With PBEsol, we obtain for AuK$_{2}$Rb$_{2}$Br$_{2}$Cl (space group P2/m, no. 10) an electron band mass of 0.70 m0.